MgGa2Se2Te2 (P1), Cu substituting for Mg, 1 in 5 by rev-vdW-DF2 (remark: doubtful: it includes the strain energy of another functional's geometry) → substitutional energy 2.2 eV
Ga3InAs4 (#6), Ga-site Hg (Hg_Ga) (site 1 of 3), 1 in 12 by PBEsol+D3(BJ) (remark: doubtful: it includes the strain energy of another functional's geometry) → substitutional energy 1.2 eV